{"formula": "NO adsorbed on the clean C54 TiSi2(001) surface", "case": "molecular adsorption, coverage 0.64 nm⁻²", "xc": "rev-vdW-DF2", "remark": "not checked against measurements; the thin slab distorts; the surface is metastable, as it has a lower form; at best metastable, as a reacted form is lower in r2SCAN+rVV10", "ΔE_ads (negative means binding) [eV]": -3.73}
{"formula": "SiH2F2 adsorbed on the (110) facet of tetragonal-phase MoSi2 terminated by molybdenum and silicon", "xc": "r2SCAN+rVV10//rev-vdW-DF2", "remark": "the same calculation in rev-vdW-DF2 missed its lab check", "binding energy to the surface (negative if bound) [eV]": -1.44, "E_form (ref. HF(g), SiH4(g), H2(g)) [eV]": -4.05}
{"formula": "atomic F adsorbed on TiN(111), with a full layer of NH in the places of the next N", "case": "adsorbate density 1.08 nm^-2", "xc": "vdW-DF2", "remark": "not checked against measurements; an idealized termination; a bond of the surface opens", "ΔE_ads (negative means binding) [eV]": -4.91, "Ead referenced to 0.5 F2 [eV]": -3.99}
{"formula": "atomic Cl adsorbed on Co(0001), with a full layer of H in fcc hollows", "case": "coverage 1.19 per nm²", "xc": "RPBE", "remark": "not checked against measurements", "ΔE_ads (negative means binding) [eV]": -1.94, "Ead referenced to 0.5 Cl2 [eV]": -0.64}